First-principles data

Crystal & Symmetry & Method & ε″ (interband, 0.5 eV) & ε″ (interband, 0.75 eV) & ε″ (interband, 1 eV) & ε″ (interband, 1.25 eV) & ε″ (interband, 1.5 eV) & ε″ (interband, 2 eV) \\
\hline
LiMgPtSb (lithium magnesium platinum antimonide) & F$\bar{4}$3m, cubic & r2SCAN & 28 & 15 & 11 & 11 & 14 & 15 \\